First-principles data

| Compound | System | Functional | Remark | Mean length of the stretching bonds [Å] |
|---|---|---|---|---|
| a-SiO2 (4.1 OH/nm²) | band of the C-H stretch of CH3 bonded to C (one mode per cell) at the reacting site before the step (O)2Hf(NEtMe)2* + H2O → (O)2Hf(NEtMe)(OH)* + HNEtMe (earlier: Hf(NEtMe)4 binds at O-H and loses NEtMe as HNEtMe, then the grafted group loses NEtMe as HNEtMe to another O-H), 1.5 nm² cell | rev-vdW-DF2 | one small patch, and a learned potential made the glass | 1.103 |